compound	symmetry	functional	formation enthalpy [eV per atom]
NaCd2AlTe4	I-42m, tetragonal	DFT-r2SCAN	-0.69